Computed values

Q: What does r2SCAN give for the (001) surface of SnGe3 (Cmcm) (6.3 Å film, hydrogen-capped)?
A: The calculated band-gap energy is 1.3 eV.